GaN (gallium nitride), F at an interstitial site next to an Al substitutional on Ga, most stable geometry for each charge state | DD-r2SCAN (remark: not checked against measurements) | minimum principal component of the elastic dipole tensor, charge state +1, Fermi level at the valence band maximum (positive for expansion): 7.5 eV | intermediate principal value of the elastic dipole tensor (positive = expansive) for charge state +1, Fermi level at the VBM: 9.2 eV | largest eigenvalue of the defect force-dipole tensor at charge +1, with the Fermi level at the valence band edge (positive when the defect expands the lattice): 18.8 eV
monoclinic hafnium oxide, Hf vacancy next to a F substitutional on O, most stable geometry for each charge state | hybrid DFT (HSE06) (remark: not checked against measurements) | minimum principal component of the elastic dipole tensor, charge state -3, Fermi level at the valence band maximum (positive for expansion): 3.7 eV | intermediate principal value of the elastic dipole tensor (positive = expansive) for charge state -3, Fermi level at the VBM: 5.0 eV | largest eigenvalue of the defect force-dipole tensor at charge -3, with the Fermi level at the valence band edge (positive when the defect expands the lattice): 17.6 eV
θ-TaN [P-6m2], Ge on Ta's site next to a vacancy of Ta, in the lowest form on its migration path | DFT (PBEsol) (remark: a rival form or path lies close; not checked against measurements) | minimum principal component of the elastic dipole tensor (positive = expansive): -12.5 eV | intermediate principal elastic dipole component (sign convention: positive = expansive): -1.8 eV | largest principal value of the elastic dipole tensor (positive for lattice expansion): -1.8 eV
β-silicon nitride, Ta substitutional on Si, most stable geometry for each charge state | DFT (r2SCAN) (remark: the spin is unsure; not checked against measurements) | minimum principal component of the elastic dipole tensor, charge state -1, Fermi level at the valence band maximum (positive for expansion): 10.0 eV | intermediate principal value of the elastic dipole tensor (positive = expansive) for charge state -1, Fermi level at the VBM: 23.2 eV | largest eigenvalue of the defect force-dipole tensor at charge -1, with the Fermi level at the valence band edge (positive when the defect expands the lattice): 23.2 eV
monoclinic zirconia, Li substitutional on Zr, most stable geometry for each charge state | DFT (r2SCAN) (remark: not checked against measurements) | minimum principal component of the elastic dipole tensor, charge state -1, Fermi level at the valence band maximum (positive for expansion): -7.0 eV | intermediate principal value of the elastic dipole tensor (positive = expansive) for charge state -1, Fermi level at the VBM: 0.8 eV | largest eigenvalue of the defect force-dipole tensor at charge -1, with the Fermi level at the valence band edge (positive when the defect expands the lattice): 9.8 eV
4H-silicon carbide [P63mc], F at an interstitial site next to a B substitutional on C, most stable geometry for each charge state | hybrid DFT (HSE06) (remark: not checked against measurements) | minimum principal component of the elastic dipole tensor for q = 0 (positive = expansive): 12.8 eV | second-largest principal component of the elastic dipole tensor for charge state 0 (positive if the defect expands the lattice): 14.1 eV | largest principal value of the elastic dipole tensor in charge state 0 (positive for lattice expansion): 34.9 eV
beta-gallium oxide [C2/m], Li at an interstitial site next to a C substitutional on O, most stable geometry for each charge state | DFT (r2SCAN) (remark: not checked against measurements) | minimum principal component of the elastic dipole tensor, charge state -1, Fermi level at the valence band maximum (positive for expansion): 12.0 eV | intermediate principal value of the elastic dipole tensor (positive = expansive) for charge state -1, Fermi level at the VBM: 13.0 eV | largest eigenvalue of the defect force-dipole tensor at charge -1, with the Fermi level at the valence band edge (positive when the defect expands the lattice): 22.4 eV
Ru (ruthenium), O at an interstitial site, at the global minimum of its migration energy profile | DFT (r2SCAN) (remark: the same calculation in PBEsol missed its lab check) | minimum principal component of the elastic dipole tensor (positive = expansive): 19.3 eV | intermediate principal elastic dipole component (sign convention: positive = expansive): 19.3 eV | largest principal value of the elastic dipole tensor (positive for lattice expansion): 33.0 eV
c-indium oxide, Co at an interstitial site, at the global minimum of its migration energy profile | hybrid DFT (HSE06) (remark: a rival form or path lies close; the supercell may bias an open shell's anisotropy; not checked against measurements) | minimum principal component of the elastic dipole tensor, charge state +2, Fermi level at the valence band maximum (positive for expansion): 6.9 eV | intermediate principal value of the elastic dipole tensor (positive = expansive) for charge state +2, Fermi level at the VBM: 6.9 eV | largest eigenvalue of the defect force-dipole tensor at charge +2, with the Fermi level at the valence band edge (positive when the defect expands the lattice): 10.8 eV
quartz (silica) [P3221], Cd substitutional on Si, most stable geometry for each charge state | DD-r2SCAN (remark: the supercell may bias an open shell's anisotropy; not checked against measurements) | minimum principal component of the elastic dipole tensor, charge state -1, Fermi level at the valence band maximum (positive for expansion): 0.8 eV | intermediate principal value of the elastic dipole tensor (positive = expansive) for charge state -1, Fermi level at the VBM: 3.9 eV | largest eigenvalue of the defect force-dipole tensor at charge -1, with the Fermi level at the valence band edge (positive when the defect expands the lattice): 12.0 eV
AlN (aluminum nitride), O substitutional on N next to a B substitutional on Al, most stable geometry for each charge state | DD-r2SCAN (remark: not checked against measurements) | minimum principal component of the elastic dipole tensor for q = 0 (positive = expansive): -13.6 eV | second-largest principal component of the elastic dipole tensor for charge state 0 (positive if the defect expands the lattice): -11.4 eV | largest principal value of the elastic dipole tensor in charge state 0 (positive for lattice expansion): 2.4 eV
CuAu-type InGaAs2, Si at an interstitial site, alloy with ordered site occupancies, in the most stable geometry found along its diffusion pathway | hybrid DFT (HSE06) (remark: a rival form or path lies close; not checked against measurements) | minimum principal component of the elastic dipole tensor, charge state +2, Fermi level at the valence band maximum (positive for expansion): 7.7 eV | intermediate principal value of the elastic dipole tensor (positive = expansive) for charge state +2, Fermi level at the VBM: 12.2 eV | largest eigenvalue of the defect force-dipole tensor at charge +2, with the Fermi level at the valence band edge (positive when the defect expands the lattice): 12.2 eV
sapphire (alumina), H at an interstitial site next to a C substitutional on O, most stable geometry for each charge state | hybrid DFT (HSE06) (remark: the supercell may bias an open shell's anisotropy; not checked against measurements) | minimum principal component of the elastic dipole tensor for q = 0 (positive = expansive): 5.4 eV | second-largest principal component of the elastic dipole tensor for charge state 0 (positive if the defect expands the lattice): 6.5 eV | largest principal value of the elastic dipole tensor in charge state 0 (positive for lattice expansion): 19.1 eV
zinc-blende SiGe, H at an interstitial site next to F at an interstitial site, ordered alloy, ground-state structure in each charge state | DFT (r2SCAN) (remark: not checked against measurements) | minimum principal component of the elastic dipole tensor for q = 0 (positive = expansive): 8.3 eV | second-largest principal component of the elastic dipole tensor for charge state 0 (positive if the defect expands the lattice): 8.3 eV | largest principal value of the elastic dipole tensor in charge state 0 (positive for lattice expansion): 11.0 eV
Si (silicon), vacancy next to an In substitutional, most stable geometry for each charge state | DD-r2SCAN | minimum principal component of the elastic dipole tensor for q = 0 (positive = expansive): -17.1 eV | second-largest principal component of the elastic dipole tensor for charge state 0 (positive if the defect expands the lattice): -5.4 eV | largest principal value of the elastic dipole tensor in charge state 0 (positive for lattice expansion): 0.9 eV
C (carbon) [Fd-3m], N substitutional next to a B substitutional, most stable geometry for each charge state | DD-r2SCAN | minimum principal component of the elastic dipole tensor for q = 0 (positive = expansive): 2.8 eV | second-largest principal component of the elastic dipole tensor for charge state 0 (positive if the defect expands the lattice): 3.4 eV | largest principal value of the elastic dipole tensor in charge state 0 (positive for lattice expansion): 3.4 eV